clean (112̄0) surface of AlN, reaction GeH4(g) → GeH3* + H* (dissociative adsorption; GeH3 goes to the N atom and H to the Al atom) at two bonded surface atoms (bare Al and bare N), simulation box cross-sectional area: 1.07 nm2 by r²SCAN+rVV10 -> new Ge-N bond length in the product 1.84 Å, new H-Al bond length in the product 1.59 Å